disordered RuO2 layer on Ru(0001), with 3.8 OH per nm² (a model of ruthenium's native oxide), reaction O-H* + hexyne → O-(hexyne·H)* (hexyne = 3-hexyne), cell footprint 1.57 nm²
functional: r2SCAN+rVV10
remark: this method missed its lab check on barriers; a structure isn't fully relaxed; one patch of a glass that a learned potential made; other bonds change too; the path was followed in a higher electronic state
activation energy Ea referenced to the adsorbed state: 1.55 eV
transition-state energy relative to the separated reactants: 0.16 eV

clean Cu(111) surface, reaction Ru(tmm)(CO)3 → Ru(tmm)(CO)2* + CO* (Ru(tmm)(CO)3 = tricarbonyl(trimethylenemethane)ruthenium) at a full inhibitor layer of butanoic acid (bound by nPrCOOH → C4H7O2* + ½ H2; 6.1 per nm²), less one molecule per cell,, cell footprint 1.48 nm²
functional: r2SCAN+rVV10
remark: not checked against measurements; an unconfirmed saddle; the inhibitors move aside, over an unknown barrier
transition-state energy relative to the separated reactants: 1.29 eV
activation energy Ea referenced to the adsorbed state: 1.79 eV
ΔETS, inhibited minus uninhibited surface, each at its best site: 1.92 eV

clean Ru(0001) surface, reaction HfCp2Me2 → C12H15Hf* + H* (by C-H scission; HfCp2Me2 = bis(cyclopentadienyl)dimethylhafnium) at a full inhibitor layer of trimethoxy(propyl)silane (bound by Si(nPr)(OMe)3 → SiC6H15O3* + ½ H2; 1.9 per nm²), cell footprint 1.57 nm²
functional: optB88-vdW//r2SCAN+rVV10
remark: not checked against measurements; the inhibitors move aside, over an unknown barrier
ΔEr for forming the adsorbed products from the non-interacting reactants: -0.01 eV

dried amorphous SiO2, with strained, exposed Si and 1.4 free OH per nm², reaction C6H6N* + H2 → aniline + H* at a full inhibitor layer of aniline (bound by aniline → C6H6N* + H*; 1.4 per nm²), 1.45 nm² cell, gas at 10 Pa
functional: transition-state theory on HSE06-D3(BJ)//r2SCAN+rVV10
remark: r2SCAN+rVV10 missed its lab check on layers' densities and losses; one patch of a glass that a learned potential made; the slab has a lower form
Arrhenius-form activation energy for release of the gaseous product from the surface at 250 °C: 0.52 eV
lg(k_des/s⁻¹) for gaseous product desorption, T = 250 °C: 11.0

non-crystalline HfO2 with 6.7 surface OH groups per square nanometer, reaction [C5H7O2]* + HfCpCl3 → Cl* + [C5H7O2]Hf(C5H5)Cl2* (HfCpCl3 = trichloro(cyclopentadienyl)hafnium) at a full inhibitor layer of acetylacetone (enol) (bound by Hacac + OH* → C5H7O2* + H2O; 3.3 per nm²), cell footprint 1.19 nm²
functional: rev-vdW-DF2//r2SCAN+rVV10
remark: not checked against measurements; in the adsorbed product the ligand only bridges to the surface; one patch of a glass that a learned potential made
ΔEr for forming the adsorbed products from the non-interacting reactants: -0.05 eV

amorphous MoO3 with 4.1 OH/nm² (model of the native oxide on Mo), H2 adsorbed on a full inhibitor layer of ethanol (bound by EtOH + OH* → C2H5O* + H2O; 3.4 per nm²), cell footprint 1.46 nm²
functional: optB88-vdW//r2SCAN+rVV10
remark: r2SCAN+rVV10 missed its lab check on layers' densities and losses; one patch of a glass that a learned potential made
ΔE_ads for the molecularly adsorbed state (negative = stable): -0.17 eV

bare C54-TiSi2(001), reaction Hf(NMe2)4 → Hf(NMe2)3* + NMe2* (Hf(NMe2)4 = tetrakis(dimethylamido)hafnium) at a full inhibitor layer of ethanol (bound by EtOH → C2H5O* + H*; 5.1 per nm²), 1.57 nm² cell, gas at 10 Pa
functional: transition-state theory on optB88-vdW//r2SCAN+rVV10
remark: not checked against measurements; from a constrained structure, not a true saddle; the final products' energy is unknown; the inhibitors move aside, over an unknown barrier; the slab has a lower form; with estimated vibrations
log10 of net reaction events per site per second at 150 °C, disregarding competing reactions: -31.3
log10 of net reaction events per site per second at 250 °C, disregarding competing reactions: -26.7
log10 of net reaction events per site per second at 350 °C, disregarding competing reactions: -23.6

clean TiN(100) surface, MoO2Cl2 adsorbed on a full inhibitor layer of isopropanol (bound by iPrOH → C3H7O* + ½ H2; 5.0 per nm²), less one molecule per cell,, cell footprint 1.78 nm²
functional: r2SCAN+rVV10
remark: not checked against measurements; it binds more strongly between the inhibitors
ΔE_ads for the molecularly adsorbed state (negative = stable): -2.02 eV

NH2/H-terminated Si(100)-(2×1) (one of each per dimer, all NH2 on the same side of the dimer row), reaction Si-H* + Hf(MeCp)2Me(OMe) → Si-Hf(MeCp)2(OMe)* + CH4 (Hf(MeCp)2Me(OMe) = methoxo(methyl)bis(methylcyclopentadienyl)hafnium), surface cell area 1.18 nm², p = 10 Pa
functional: transition-state theory on r2SCAN+rVV10
remark: this method missed its lab check on sticking probabilities; crowded by its periodic images; with estimated vibrations
log10 of the forward prefactor in s⁻¹ at 250 °C, with the adsorbed state as the initial state: 11.5
base-10 logarithm of the unimolecular rate constant from the adsorbed state in s⁻¹ at 250 °C: -2.9

uncovered cubic TaN(100) in a distorted form, dicarbonyl(cyclopentadienyl)(ethyl)ruthenium adsorbed, cell footprint 1.54 nm²
functional: optB88-vdW//r2SCAN+rVV10
remark: not checked against measurements; a structure isn't fully relaxed; its electronic state is in doubt; the ideal slab's distortion is peculiar to this cell
ΔE_ads for the molecularly adsorbed state (negative = stable): -2.66 eV

bare W(110), reaction Hf(NMe2)4 → C8H23HfN4* + H* (by C-H scission; Hf(NMe2)4 = tetrakis(dimethylamido)hafnium) at a full inhibitor layer of diethyl disulfide (bound by Et2S2 → 2 C2H5S*; 2.7 per nm²), less one molecule per cell,, 1.48 nm² cell, gas at 10 Pa
functional: transition-state theory on r2SCAN+rVV10
remark: not checked against measurements; an unconfirmed saddle; assumes that the H is carried off; with estimated vibrations
log10 of net reaction events per site per second at 150 °C, disregarding competing reactions: -1.9
log10 of net reaction events per site per second at 250 °C, disregarding competing reactions: -2.8
log10 of net reaction events per site per second at 350 °C, disregarding competing reactions: -3.4

hexagonal-phase La2O3(0001) hydroxylated to 10.0 OH groups/nm², reaction [C4H9S]* + MoO2Cl2 → Cl* + [C4H9S]MoO2Cl at a full inhibitor layer of butanethiol (bound by BuSH + OH* → C4H9S* + H2O; 5.8 per nm²), surface cell area 1.20 nm², p = 10 Pa
functional: transition-state theory on r2SCAN+rVV10
remark: not checked against measurements; from a constrained structure, not a true saddle; the constraint may raise the top; the slab has a lower form; the surface has many forms, and lower ones may exist; with estimated vibrations
Arrhenius activation energy at 400 °C, relative to the adsorbed state: 1.17 eV
log10 of the forward prefactor in s⁻¹ at 400 °C, with the adsorbed state as the initial state: 11.3
base-10 logarithm of the unimolecular rate constant from the adsorbed state in s⁻¹ at 400 °C: 2.5
lg of the reactive collision probability at the surface at 400 °C: -12.6

amorphous Al2O3 with 7.2 OH per nm², reaction Ru(cymene)(chd) → Ru(cymene)* + chd (Ru(cymene)(chd) = (1,3-cyclohexadiene)(p-cymene)ruthenium), 1.11 nm² cell, gas at 10 Pa
functional: transition-state theory on r2SCAN+rVV10
remark: this method missed its lab check on sticking probabilities; a lower path may exist; crowded by its periodic images; includes a surface proton's move; one patch of a glass that a learned potential made; other bonds change too; the adsorbed product is no minimum; the products lie above the transition state; the saddle may be that of another motion; the slab has a lower form
log10 of net reaction events per site per second at 150 °C, disregarding competing reactions: -27.5
log10 of net reaction events per site per second at 250 °C, disregarding competing reactions: -21.5
log10 of net reaction events per site per second at 350 °C, disregarding competing reactions: -17.6
log10 of net reaction events per site per second at 450 °C, disregarding competing reactions: -14.7

amorphous Ta2O5 with 4.7 OH per nm², H2 adsorbed on a full inhibitor layer of ethanol (bound by EtOH + OH* → C2H5O* + H2O; 4.7 per nm²), 1.27 nm² cell
functional: ωB97M-V//r2SCAN+rVV10
remark: r2SCAN+rVV10 missed its lab check on layers' densities and losses; one patch of a glass that a learned potential made; the slab has a lower form
ΔE_ads for the molecularly adsorbed state (negative = stable): -0.11 eV

bare Co(0001), reaction Ru(EtCp)(NC4H4) → C11H12NRu* + H* (by C-H scission; Ru(EtCp)(NC4H4) = (ethylcyclopentadienyl)(pyrrolyl)ruthenium), 0.84 nm² cell, gas at 10 Pa
functional: transition-state theory on rev-vdW-DF2//r2SCAN+rVV10
remark: this method missed its lab check on sticking probabilities; a higher saddle may lie on the way; crowded by its periodic images
log10 of the reverse rate constant in s⁻¹ at 250 °C: 9.1

Si0.5Ge0.5(100), with OH on each dimer's Si and H on its Ge, on alternate sides of the row, reaction O-[C3H9Si]* + HfCl4 → O-HfCl3* + [C3H9Si]Cl at a full inhibitor layer of (dimethylamino)trimethylsilane (bound by SiMe3(NMe2) + H* → SiC3H9* + C2H7N; 3.3 per nm²), less one molecule per cell,, 1.22 nm² cell, gas at 10 Pa
functional: transition-state theory on ωB97M-V//r2SCAN+rVV10
remark: not checked against measurements; one random arrangement of the alloy; with estimated vibrations
log10 of net reaction events per site per second at 150 °C, disregarding competing reactions: -14.6
log10 of net reaction events per site per second at 250 °C, disregarding competing reactions: -10.3
log10 of net reaction events per site per second at 350 °C, disregarding competing reactions: -8.7

amorphous Si3N4 with 4.3 NH2 and 4.3 NH per 100 Å² of surface, MoCl5 adsorbed on a full inhibitor layer of phenol (bound by phenol → C6H5O* + H*; 1.7 per nm²), less one molecule per cell,, cell footprint 1.16 nm²
functional: optB88-vdW//r2SCAN+rVV10
remark: not checked against measurements; its electronic state is in doubt; one patch of a glass that a learned potential made; the slab has a lower form
ΔE_ads for the molecularly adsorbed state (negative = stable): -1.70 eV

non-crystalline InGaZnO4 with 6.9 surface OH groups per square nanometer, reaction O-H* + Hf(OtBu)4 → O-Hf(OtBu)3* + tBuOH (Hf(OtBu)4 = tetrakis(tert-butoxo)hafnium), surface cell area 2.33 nm², p = 10 Pa
functional: transition-state theory on optB88-vdW//r2SCAN+rVV10
remark: r2SCAN+rVV10 missed its lab check on sticking probabilities; one patch of a glass that a learned potential made; the slab has a lower form
log10 of the reverse rate constant in s⁻¹ at 250 °C: 12.9
lg of the reactive collision probability at the surface at 250 °C: 0.0

Cu2O(100) with 5.6 bridging OH per nm² (a model of copper's native oxide), reaction O-H* + MoO2(acac)2 → O-MoO2(acac)* + Hacac (MoO2(acac)2 = bis(acetylacetonato)dioxomolybdenum), 1.43 nm² cell
functional: optB88-vdW//r2SCAN+rVV10
remark: not checked against measurements
reaction energy to the fully separated products, referenced to the separated reactants: -0.74 eV

a-TiO2/O-Ru(EtCp)* with 4.1 OH nm⁻², formed via O-H* + Ru(EtCp)(NC4H4) → O-Ru(EtCp)* + pyrrole, reaction Ru(EtCp)* + H2 → RuH(EtCp)* + H* (with that H on an atom that held the fragment), cell footprint 1.46 nm²
functional: optB88-vdW//r2SCAN+rVV10
remark: not checked against measurements; one patch of a glass that a learned potential made
activation energy Ea referenced to the adsorbed state: 1.35 eV
transition-state energy relative to the separated reactants: 1.16 eV

pristine Cu(100) compared to a-SiO2 with a surface OH density of 4.1 per nm², initial uptake of RuO4 with no inhibitor, precursor pressure of 10 Pa
functional: transition-state theory on optB88-vdW//r2SCAN+rVV10 (no better than guessing on published processes)
remark: r2SCAN+rVV10 missed its lab check on sticking probabilities; first steps on ideal surfaces, not a film's selectivity; one patch of a glass that a learned potential made; the limits are for a further step that takes 1 s or no time; the slab has a lower form; this approach missed its lab check on selectivity; uptake on Cu(100) may be too high
lower limit of the common logarithm of the Cu(100)-to-SiO2 uptake-rate ratio at 150 °C: 10.1
lower limit of the common logarithm of the Cu(100)-to-SiO2 uptake-rate ratio at 250 °C: 9.0
lower limit of the common logarithm of the Cu(100)-to-SiO2 uptake-rate ratio at 350 °C: 8.2
upper bound on log10 of the uptake-rate ratio, Cu(100) to SiO2, at 150 °C: 22.2
upper bound on log10 of the uptake-rate ratio, Cu(100) to SiO2, at 250 °C: 21.1
upper bound on log10 of the uptake-rate ratio, Cu(100) to SiO2, at 350 °C: 20.3

bare Si-Co-Si-terminated CoSi2(111) surface, reaction Ru(tmm)(CO)3 → Ru(tmm)(CO)2* + CO* (with further changes of bonds; Ru(tmm)(CO)3 = tricarbonyl(trimethylenemethane)ruthenium), cell footprint 1.10 nm²
functional: rev-vdW-DF2//r2SCAN+rVV10
remark: r2SCAN+rVV10 missed its lab check on barriers; a higher saddle may lie on the way; a lower path may exist
transition-state energy relative to the separated reactants: -1.48 eV

bare tetragonal W2N(001), of the β-Mo2N type, reaction Ru(tmm)(CO)3 → Ru(tmm)(CO)2* + CO* (Ru(tmm)(CO)3 = tricarbonyl(trimethylenemethane)ruthenium), 1.46 nm² cell
functional: rev-vdW-DF2//r2SCAN+rVV10
remark: not checked against measurements; its electronic state is in doubt; the slab has a lower form
ΔEr for forming the adsorbed products from the non-interacting reactants: -4.60 eV

AlN(0001) with θ(NH2) = 0.75 and θ(NH3) = 0.25 per top-layer Al atom, reaction N-H* + Si(nPr)(OMe)3 → N-Si(nPr)(OMe)2* + MeOH (Si(nPr)(OMe)3 = trimethoxy(propyl)silane), cell footprint 1.00 nm²
functional: HSE06-D3(BJ)//r2SCAN+rVV10
remark: r2SCAN+rVV10 missed its lab check on barriers; a higher saddle may lie on the way; an unconfirmed saddle; the polar slab has an unscreened field
activation energy Ea referenced to the adsorbed state: 2.10 eV
transition-state energy relative to the separated reactants: 1.29 eV